Calculations on substitutional Li on the Au site (Li(Au)) (12-fold site) in MgAu5Bi [No. 123] (on 1 of 20 sublattice sites) with r2SCAN meta-GGA yield a mean density of states in a window of roughly ±0.4 eV centred on EF of 0.340 states/eV per atom. With HISS, we obtain for SnAsTe3 [No. 2] a mean density of states in a window of roughly ±0.4 eV centred on EF of 0.309 states/eV per atom.